Ge2SiO6 in C2/c; DFT (r2SCAN); lattice vibrational free energy at 50 K: 87 meV per atom; lattice vibrational free energy at 100 K: 86 meV per atom; lattice vibrational free energy at 200 K: 77 meV per atom; lattice vibrational free energy at 298 K: 61 meV per atom; lattice vibrational free energy at 600 K: -17 meV per atom; lattice vibrational free energy at 1000 K: -173 meV per atom
trigonal BaPdWO$_{6}$ in P312; DFT (r2SCAN); lattice vibrational free energy at 50 K: 65 meV per atom; lattice vibrational free energy at 100 K: 63 meV per atom; lattice vibrational free energy at 200 K: 51 meV per atom; lattice vibrational free energy at 298 K: 32 meV per atom; lattice vibrational free energy at 600 K: -62 meV per atom; lattice vibrational free energy at 1000 K: -242 meV per atom
monoclinic Cu$_{2}$SiS$_{3}$; DFT (r2SCAN); lattice vibrational free energy at 50 K: 45 meV per atom; lattice vibrational free energy at 100 K: 42 meV per atom; lattice vibrational free energy at 200 K: 27 meV per atom; lattice vibrational free energy at 298 K: 2 meV per atom; lattice vibrational free energy at 600 K: -112 meV per atom; lattice vibrational free energy at 1000 K: -323 meV per atom
tetragonal La$_{2}$IrIn$_{8}$ in P4/mmm; DFT (r2SCAN); lattice vibrational free energy at 50 K: 18 meV per atom; lattice vibrational free energy at 100 K: 10 meV per atom; lattice vibrational free energy at 200 K: -19 meV per atom; lattice vibrational free energy at 298 K: -60 meV per atom; lattice vibrational free energy at 600 K: -231 meV per atom; lattice vibrational free energy at 1000 K: -517 meV per atom